At the r2SCAN on HSE06 geometries level, a substitutional Si impurity at the Hf site complexed with a substitutional Ca impurity at the Hf site (SiHf–CaHf) in monoclinic hafnium oxide [P2₁/c] (charge -1, spin 1/2, about C1 symmetry, nucleus: O with 1 Si at 1.83 Å and 2 Hf at 2.12 Å, 2.48 Å from the atom with the most spin) (remark: this charge is never the stable one) shows a ¹⁷O nuclear quadrupole coupling e²Qq/h of -2.68 MHz and an integrated spin magnetization in the atom's Voronoi volume of 0.023 electrons. According to r2SCAN on HSE06 geometries, an Al vacancy complexed with a substitutional C impurity at the Al site (VAl–CAl) in α-alumina [R3̄c] (charge +1, spin 3/2, about C1 symmetry, nucleus: O with 4 Al at 1.86 to 2.04 Å, 9.98 Å from the atom with the most spin) (remark: a state with opposed spins is lower; the ground state is unsure) has a ¹⁷O nuclear quadrupole coupling e²Qq/h of 3.12 MHz and an integrated spin magnetization in the atom's Voronoi volume of 0.140 electrons. According to r2SCAN on HSE06 geometries, a substitutional Y impurity at the Zr site complexed with a substitutional Mg impurity at the Zr site (YZr–MgZr) in m-zirconia (charge 0, spin 1/2, about C1 symmetry, nucleus: O with 3 Zr at 2.07 to 2.14 Å, 2.6 Å from the atom with the most spin) has a ¹⁷O nuclear quadrupole coupling e²Qq/h of -0.85 MHz and an integrated spin magnetization in the atom's Voronoi volume of 0.051 electrons. According to DD-PBE0 on HSE06 geometries, La on Zr's site next to interstitial H in ZrSiO4 [I41/amd] (charge -1, spin 1/2, about C1 symmetry, nucleus: O with 1 Si at 1.60 Å and 2 Zr at 2.15 to 2.20 Å, 2.15 Å from the atom with the most spin) (remark: this charge is never the stable one; the sign means little, as η is near 1) has a ¹⁷O nuclear quadrupole coupling e²Qq/h of -2.73 MHz. According to r2SCAN on HSE06 geometries, La on Zr's site next to Sc on Hf's site in HfZrO4 [Pc] (polar orthorhombic phase, Hf and Zr in alternate (001) planes, charge -1, spin 1/2, about C1 symmetry, nucleus: O with 2 Zr at 2.04 to 2.17 Å and 1 Hf at 2.14 Å, 4.64 Å from the atom with the most spin) (remark: this charge is never the stable one) has a ¹⁷O nuclear quadrupole coupling e²Qq/h of 1.11 MHz and an integrated spin magnetization in the atom's Voronoi volume of 0.023 electrons.